At the HISS level, Sr on Hf's site next to a vacancy of O in monoclinic HfO2 in P21/c (on the O site with 3 Hf neighbours at a mean 2.08 Å, net spin 1 μB at charge +1 and 0 μB at charge 0) (remark: one charge is never the lowest (negative U); the host also self-traps holes; from an extrapolated curve; such barriers missed their lab check, and real ones can be far lower) shows an Eb,p (classical, CC diagram, q = 0 before capture) of 0.03 eV and a Marcus barrier height for hole trapping at the defect with charge 0 of 0.03 eV. According to HSE06 ΔSCF on r2SCAN+rVV10 geometries, a C atom (bonded to N and Al of the surface) of reacted CF2 (split into C (on Al and N) and 2 × F (on Al)) on AlN (0001) face with adsorbed fluorine (F/top-layer Al atomic ratio = 0.75) (areal coverage of 1.00 per square nanometer) (remark: its lab check passed, but had no case like this; the slab has an unscreened polarization field; the slab's own field lowers the top's lines by roughly 0.55 eV against the substrate's; other products may be lower; less sure, as electrons probably drifted into a level that the hole pulls down) has a binding energy Eb of the carbon 1s level with respect to the vacuum level of the surface without adsorbates (calibrated to one measured line) of 293.24 eV. At the HSE06 ΔSCF level, a Ga atom (bonded to 3 N at 1.95 to 2.00 Å; 1.9 Å from the defect's centre; 6.1 Å into the GaN from the interface at the Ga face (0001) of GaN) at an N vacancy (charge 0; spin moment 1 μB; 6.2 Å into the GaN from the interface at the N face (000-1) of GaN) in a stack of epitaxial Al0.25Ga0.75N on GaN(0001) with no misfit strain relaxation (remark: atoms' shifts narrowly missed their lab check; one small model of the interface; the alloy is an ordered stand-in; the mean of any spin-split line) shows a defect-induced shift in the Ga 2p binding energy of the same atom of -0.23 eV. According to optB86b-vdW on r2SCAN geometries, calcium diffusion via vacancies in hexagonal tantalum disilicide in P6222 (substitutional on the Si site, paired with V_Si) (remark: not checked against measurements) has a binding energy of the solute–vacancy pair (positive values mean binding) of 1.32 eV.